Simulation summary

Q: What does r2SCAN give for amorphous Ti$_{38}$B$_{25}$N$_{37}$ with one Ti atom replaced by V (avg. over sites) (remark: not checked against measurements; a learned potential made the glass; sites were chosen for an easy hop of the host's atom)?
A: The binding energy to a neighbouring Ti vacancy (positive if they attract) is -0.22 eV, the barrier to hop into a neighbouring Ti vacancy is 1.11 eV and the activation energy of the vacancy hop relative to Ti's own (barrier difference less binding) is 0.13 eV.